DFT results

- diffusion of the pair of substitutional Sn and a vacancy on Ni sites along the Σ5 (310)[001] symmetric tilt grain boundary in CsCl-type NiAl: PBEsol (remark: not checked against measurements) segregation energy of the defect from the NiAl lattice interior (negative = trapped at the boundary) -2.83 eV
- β-Ga2O3 (space group C2/m), Be on Ga's site next to Li on Ga's site, charge 0, spin 1/2, on the Ga site with 4 O at a mean 1.84 Å and the Ga site with 4 O at a mean 1.84 Å, about C1 symmetry, nucleus: Ga with 6 O at 1.94 to 2.09 Å, 3.23 Å from the atom with the most spin: HSE06 (remark: the isotropic part lacks core polarization) ⁶⁹Ga principal hyperfine coupling constant (smallest in magnitude) -18.7 MHz, intermediate-magnitude principal value of the ⁶⁹Ga hyperfine tensor -19.5 MHz, principal value of A(⁶⁹Ga) with the greatest magnitude -20.2 MHz
- orthorhombic Pmc2₁ MgZnO2 with Mo at 2.6×10²¹ cm⁻³ on 12.5% of Zn sites, ordered alloy, periodic array of neutral dopants, at the undoped r2SCAN lattice, site symmetry m, no spin-orbit coupling: LAK on r²SCAN geometries (remark: not checked against measurements; the host is distorted throughout the cell; another form is close in energy, and other methods may prefer it; the valence band edge is ill-defined) band center of the lowest majority-spin Mo d-derived CB state above the valence-band maximum 3.68 eV, lowest majority-spin conduction-band Mo d level, bottom relative to E_VBM 3.61 eV, top of the lowest Mo d level for majority spin inside the conduction band, VBM-referenced 3.74 eV, occupancy f of the lowest Mo-d level in the CB (majority spin) 0.0 %, Mo contribution to the lowest Mo d level in the conduction band, majority-spin channel 72 %
- monolayer h-BN, reaction ZnEt2 → ZnEt* + Et* (dissociative adsorption), 1.35 nm² cell: r²SCAN+rVV10 (remark: not checked against measurements) energy of adsorption of the unreacted species (exothermic taken as negative) -0.49 eV, energy change on forming the product from the separated reactants 0.81 eV